DFT results

[r2SCAN] boron nitride (space group F-43m, cubic), anti-phase boundary on the (110) plane, after shear displacement parallel to the boundary plane, starting from the ideal structure: expansion normal to the fault = 0.069 Å
[r2SCAN] zinc monoselenide (space group F-43m, cubic), (111) CTB, rotation twin, p = 10×10²⁰ cm⁻³: expansion normal to the fault = 0.016 Å
[r2SCAN] wolfram (space group Im-3m, cubic), (112) CTB, normal strain of −3% across the plane (negative = compressive), σ_⊥ held at the resulting value and its work included (remark: rough): expansion normal to the fault = 0.08 Å
[r2SCAN] elemental silicon (space group Fd-3m, cubic), intrinsic-type stacking fault on the (111) plane, electron concentration 10×10²⁰ cm⁻³: expansion normal to the fault = 0.007 Å